| crystal | system | theory | remark | result |
|---|---|---|---|---|
| p(2×1)-O/Mo(110) (0.5 ML, threefold hollow) | Cl atom (in Cl4W; bonded to W; one of 2 alike) of reacted WCl5 (split into Cl4W (on Mo and O) and Cl (on Mo)), 0.89 nm⁻² coverage | r²SCAN ΔSCF on r²SCAN+rVV10 geometries | its lab check passed, but had no case like this; other products may be lower | Cl 2p3/2 core-level binding energy (CLBE, Fermi-level reference, aligned to one measured peak) 198.27 eV |
| SiO₂-on-Si₃N₄ structure | added Cl atom (bonded to 2 Si at 2.12 to 2.20 Å with an angle of 102°; 1.9 Å into the amorphous SiO2 from the interface) at an N vacancy with added Cl (charge +2; 1.9 Å into the amorphous SiO2 from the interface) in a stack | HSE06 ΔSCF | atoms' shifts narrowly missed their lab check; one small model of the interface; atoms move off their sites | Cl 2p3/2 BE vs. amorphous Si₃N₄ VBM (calibrated to one measured line) 200.87 eV |
| hydroxylated wurtzite ZnO(10-10), with 3.0 terminal OH, 3.0 bridging OH and 3.0 H2O per nm² | Cl atom (in AlCl2; bonded to Al; one of 2 alike) of the adsorbed product of the step O-H* + AlCl3 → O-AlCl2* + HCl, coverage 0.75 per nm² | PBEsol ΔSCF on r²SCAN+rVV10 geometries | its lab check passed, but had no case like this; the product may have lower forms | BE(Cl 2p3/2) relative to E_vac of the surface prior to adsorption (single-line experimental calibration) 203.59 eV |
| clean (001) face of HfO₂ in the monoclinic phase | Cl atom (in Cl3Si; bonded to Si, and to Hf of the surface) of reacted SiCl4 (split into Cl3Si (on Hf and O) and Cl (on Hf)), 0.95 nm⁻² coverage | r²SCAN ΔSCF on r²SCAN+rVV10 geometries | its lab check passed, but had no case like this; the surface is metastable, as it has a lower form; includes a rearrangement of the slab; other products may be lower | BE(Cl 2p3/2) relative to E_vac of the surface prior to adsorption (single-line experimental calibration) 205.99 eV |
| uncovered (111) face of aluminum | Cl atom (bonded to 2 Al of the surface; one of 2 alike) of the adsorbed product of the step WCl4* → WCl3* + Cl* (earlier: WCl5 dissociates at its bond to Cl), 0.91 nm⁻² coverage | r²SCAN ΔSCF on r²SCAN+rVV10 geometries | its lab check passed, but had no case like this; the product may have lower forms | Cl 2p3/2 core-level binding energy (CLBE, Fermi-level reference, aligned to one measured peak) 199.10 eV |
| adsorbate-free (100) surface of Si₀.₅Ge₀.₅ with p(2×2)-ordered tilted dimers | Cl atom (bonded to Si of the surface) of reacted Si2Cl6 (split into Cl5Si2 (on Ge) and Cl (on Si)), 0.82 nm⁻² coverage | PBEsol ΔSCF on r²SCAN+rVV10 geometries | its lab check passed, but had no case like this; one random arrangement of the alloy; other products may be lower | BE(Cl 2p3/2) relative to E_vac of the surface prior to adsorption (single-line experimental calibration) 203.84 eV |
| (0001)-oriented α-Al₂O₃ with its surface hydroxylated to 15.3 bridging OH per nm² | Cl atom (in Cl2OV; bonded to V; accepting an H bond from O; Cl-V 2.24 Å) of the adsorbed product of the step O-H* + VOCl3 → O-VOCl2* + HCl, 0.73 nm⁻² coverage | PBEsol ΔSCF on r²SCAN+rVV10 geometries | its lab check passed, but had no case like this; the product may have lower forms | BE(Cl 2p3/2) relative to E_vac of the surface prior to adsorption (single-line experimental calibration) 202.62 eV |
| (0001) face of hexagonal-phase La₂O₃ after hydroxylation, with OH at an areal density of 10.0 nm⁻² | Cl atom (bonded to 3 La of the surface; accepting an H bond from O) of reacted SiHCl3 (split into Cl2HSi (on O) and Cl (on La)), 0.83 nm⁻² coverage | HSE06 ΔSCF on r²SCAN+rVV10 geometries | its lab check passed, but had no case like this; one of several forms of this termination; the surface is metastable, as it has a lower form; other products may be lower; a little less sure, as it converged slowly | BE(Cl 2p3/2) relative to E_vac of the surface prior to adsorption (single-line experimental calibration) 201.63 eV |